Calculated properties

zincblende indium monoarsenide (space group No. 216), W replacing In (W$_\text{In}$), charge state +1, 2 unpaired electrons, free-carrier scattering neglected, defect concentration 1 × 10²⁰ cm⁻³, T = 300 K, RTA by PBEsol (partly with r2SCAN force constants) + T-matrix and Boltzmann transport (remark: the same calculation in r2SCAN missed its lab check on dopants that give free carriers; the defect's scattering is probably a little low; leaves out scattering by the defect's spin or reorientation; the host's gap nearly or wholly closes in this functional) => cut-off frequency below which phonon modes account for 50% of the lattice heat conduction 0.92 THz, phonon MFP at 50% thermal conductivity accumulation 330 nm
hydroxylated monoclinic HfO$_2$($\bar{1}$11) surface (2.3 terminal OH/nm², 2.3 bridging OH/nm²), C atom (bonded to O and Co; C-O 1.14 Å, C-Co 1.78 Å) of intact adsorbed Co(CO)3(NO), adsorbed at an areal density of 0.76/nm² by r2SCAN+rVV10 (remark: a bond of the surface opens) => vertical distance above the highest heavy atom of the adsorbate-free surface 3.1 Å
the reaction SiH3Cl* → SiH3* + Cl* on Si-terminated TaSi2(10-12) precovered with 6.5 I per nm², 1.53 nm² cell by rev-vdW-DF2 (remark: this method missed its lab check on clean surfaces' barriers; the surface itself rearranges; the layer rearranges into a higher form than its reference, and a lower one may exist; an adsorbed state may be short-lived; the barrier may be far too high, as the path may not begin at the reactant's lowest pose; the search may have missed a lower arrangement of the layer) => reverse barrier referenced to the products adsorbed separately 0.73 eV
free-standing (111) slab of polar orthorhombic (Pca21) Hf$_{0.5}$Zr$_{0.5}$O$_2$ with 6 cation layers, polar along c, Hf and Zr alternating plane by plane, 1×2 supercell, 2 OH⁻ added to the positive end and 2 H⁺ added to the negative end of the polarization, 2 Y replacing Hf and 1 missing O per 91 Å² cell, dopants placed in the outermost cation layer at the negative end by r2SCAN+rVV10 (remark: not checked against measurements; includes a lasting rearrangement of the host) => mean effective co-ordination number of yttrium 6.35, average length of the bonds formed by yttrium 2.319 Å, mean Y Bader charge 2.26 e, shortest Y–Y distance 3.95 Å, minimum distance between Y and the oxygen vacancy 4.19 Å, mean bond-vector change far from the dopant atoms 0.00 Å
aqueous Ge(OH)$_3$-OGe(OH)$_3$ + OH⁻ reaction (Ge–O cleavage, GeO$_2$ cluster model), explicit solvation by 6 further H2O, 1 mol dm⁻³ etchant, by an associative mechanism by PBE0-D3(BJ)/SMD//B3LYP-D4 (remark: this method missed its lab check) => ΔG‡ at 25 °C (maximum rise in G from the reactants or any prior minimum) 17.4 kJ mol⁻¹, log10 of the reaction rate per bond in 1/s from the Eyring equation at 25 °C with 1 M etchant 9.7
α-gallium mononitride, Be–Mg defect pair (Be$_\text{i}$–Mg$_\text{Ga}$), charge +1, Cs symmetry, local vibrational mode: the 7th highest of 8, mostly of atoms other than the defect's Be, in a phonon gap by r2SCAN (remark: its lab check passed, but had no case like this) => wave number within the harmonic approximation 369 cm⁻¹, harmonic wavenumber (²⁶Mg in place of ²⁴Mg at a Mg 2.26 Å from the defect's Be) 365 cm-1
hydroxylated anatase TiO2(001), with 4.7 terminal OH per nm², O atom (bonded to C, and to Ti of the surface) of intact adsorbed butanal, coverage 0.78 per nm² by HSE06 ΔSCF on r2SCAN+rVV10 geometries (remark: the real surface's full reconstruction is left out; at best metastable, as a reacted form is lower; a bond of the surface opens) => O 1s core-level binding energy (CLBE, from the surface's pre-adsorption vacuum level, aligned to one measured peak) 537.03 eV, XPS chemical shift of O 1s from the substrate component 1.27 eV
clean m-ZrO$_2$($\bar{1}$11), Cl atom (in Cl2P; bonded to P, and to Zr of the surface; one of 2 alike) of reacted PCl3 (split into Cl2P (on O and Zr) and Cl (on Zr)), adsorbed at an areal density of 0.75/nm² by HSE06 ΔSCF on r2SCAN+rVV10 geometries (remark: not checked against measurements; other products may be lower) => Cl 2p3/2 core-electron binding energy shift (ΔCEBE) relative to Cl bound to P in an isolated PCl$_3$ molecule -1.66 eV
amorphous In-Zn oxide (In:Zn = 2:1), O atom (of a hydroxyl; neighbours In at 2.19 Å (which has 6 O), In at 2.23 Å (5 O), In at 2.23 Å (5 O); H at 0.986 Å; 0.99 Å from the defect) at interstitial H (charge +1; as a hydroxyl; nearest metals Zn at 2.3 Å, In at 2.6 Å, In at 2.7 Å, In at 2.7 Å and In at 2.8 Å) by r2SCAN (remark: not checked against measurements; a learned potential made the glass; the structure isn't a minimum in HSE06; without the cell's charged background, about 0.2 eV higher per unit of positive charge; with the core hole its sign may differ) => initial-state O 1s core-level binding energy shift relative to the O average in the defect-free film 0.58 eV, O 1s binding energy shift in the initial-state approximation, relative to the same atom without the defect 0.97 eV
gaseous BMe2(OAc), name: (acetato)dimethylborane by binary-encounter-Bethe (BEB) theory on G0W0 levels//ωB97X-D3(BJ) (remark: this method missed its lab check) => total electron-impact ionization cross section at the peak 15.8 Å²
transition state of the gas-phase protolysis Rh(CH2CHCHCH2)Cp + CH3C(O)OH → Rh(CH2CHCHCH2)(CH3C(O)O) + CpH, on the singlet potential energy surface by ωB97X-D3(BJ) => modulus of the imaginary frequency ω‡ 1474 cm⁻¹, Hirshfeld fragment charge (first reactant) 0.13 e
F loss from WOF$_4$* to form WOF$_3$* and F* on the Si-terminated (112) facet of tetragonal-phase WSi$_2$ already carrying 14.5 Si adatoms per nm², 1.24 nm² of surface per periodic cell by RPBE//rev-vdW-DF2 (remark: the search may have missed a lower arrangement of the layer) => E$_a$,app (from the gas-phase reactant) 0.48 eV